First-principles data

crystal & case & functional & remark & ΔG‡(25 °C, largest rise from reactants or any earlier minimum) [kJ/mol] & log10(k$_{Eyring}$/s⁻¹) per bond at 25 °C with 1 mol/L etchant \\
\hline
Si-Si cleavage by F⁻(aq) in SiGe modeled as the SiF$_3$-Si(SiH$_3$)$_2$GeH$_3$ cluster & explicit solvation by 3 further H2O, 1 mol dm⁻³ etchant, by an associative mechanism & ωB97M-V/SMD//B3LYP-D4 & this method missed its lab check; the vibrations don't confirm a saddle & 41.2 & 5.6 \\